First-principles data

With r2SCAN+rVV10, we obtain for the band of the O-H stretch of weakly hydrogen-bonded OH bonded to Si (2 modes per cell) at the reacting site before the step O-H* + SiMe2(NMe2)2 → O-SiMe2(NMe2)* + HNMe2 on α-cristobalite SiO2(101) slab bearing 4.9 single silanols (≡Si-OH) per square nanometer of surface (cell area 1.6 nm²) (remark: such values missed their lab check in r2SCAN+rVV10; rough for a hydrogen-bonded group) a fundamental frequency in the Morse oscillator model of 3499 cm-1.